DFT results

exchange reaction TiF4(g) + TiCl4(g) → TiClF3(g) + TiCl3F(g) by ωB97X-D3(BJ) -> distance between the newly bonded Ti and Cl atoms in the first product 2.17 angstrom, Ti-Cl Mayer BO (bond formed, product 1) 1.12, Hirshfeld charge q(Ti) in the first product 0.74 e, Ti-F distance (new bond, second product) 1.73 angstrom, second-product Mayer bond order for the newly created Ti–F bond 1.03, Ti Hirshfeld charge (product 2) 0.52 e
amorphous phase of In-Ga-Zn-O with 3:1:1 cation stoichiometry, O atom (bonded to 4 In; to 3 In without the defect; 3.95 Å from the defect) at interstitial H (charge -1; as a hydroxyl; nearest metals In at 2.4 Å, In at 2.7 Å, In at 2.7 Å, In at 3.0 Å and Ga at 3.2 Å) by r2SCAN meta-GGA (remark: not checked against measurements; a learned potential made the glass; the structure isn't a minimum in HSE06; it may ionize in a larger cell; metals trap two of the electrons, and in HSE06 such forms are almost never as stable as charge +1; without the cell's charged background, about 0.2 eV higher per unit of positive charge; with the core hole its sign may differ) -> ΔE_B(O 1s, initial state) with respect to the pristine-film O average -0.43 eV, ΔE_B(O 1s, initial state) with respect to the same site in the defect-free cell 0.12 eV
the reaction HfF2* → HfF* + F* on Hf/N-terminated HfN(100) by RPBE//rev-vdW-DF2 -> transition-state energy relative to the adsorbed reactant 1.71 eV
GaAs(110) (clean surface), reacted Cl2 (split into Cl (on As) and Cl (on Ga)), at a coverage of 0.74/nm² by r2SCAN on r2SCAN+rVV10 geometries (remark: other products may be lower) -> adsorbate-induced vacuum level shift relative to the adsorbate-free surface 0.44 eV
p(2×2) asymmetric-dimer model of clean Si(100), one impact of a neutral 25 eV Ar atom, at 75° polar incidence onto a 0 K slab, trajectory passing 1.56 Å from Si at the top and 1.55 Å from Si 0.7 Å lower, depths measured from the host's highest atom, positive downward, negative above by r2SCAN molecular dynamics (remark: one trajectory, not a mean) -> r(projectile–nearest atom) at t = 180.9 fs 4.10 angstrom
silver in Fm-3m, antimony replacing silver at the pure edge (1/2)⟨110⟩ dislocation, Burgers vector b = 1/2⟨110⟩, ξ = ⟨112⟩, glide on (111), linear defect density of 1 per 9.9 Å by DFT (PBEsol) -> nearest-neighbor distance of Sb in the bulk 2.91 angstrom, net charge on the antimony atom from Löwdin population analysis, in the bulk -0.72 e
polar orthorhombic (space group No. 29) Hf0.5Zr0.5O2 co-substituted with Al (6.25% of cation sites) and Ti (3.12% of cation sites) plus compensating O-site vacancies (1.56% of O sites), zero stress, single Zr15Hf14Al2TiO63 SQS, lowest-energy unconstrained switching path found, 32 f.u. reversed by DFT (PBEsol) (remark: not checked against measurements) -> switching barrier E_b 25.6 meV per formula unit
subsurface F_i at the N-terminated ε-TaN(10-11) surface, most stable subsurface site within 2.15 Å of the surface, 1.2 F per nm² by r2SCAN+rVV10 on rescaled rev-vdW-DF2 geometries (remark: the same calculation in rev-vdW-DF2 missed its lab check on pure metals; metastable, as a structure with a displaced host atom lies lower) -> F absorption energy relative to gas-phase HF − ½ H2 (negative = exothermic) 1.45 eV, energy relative to adsorbed F 4.04 eV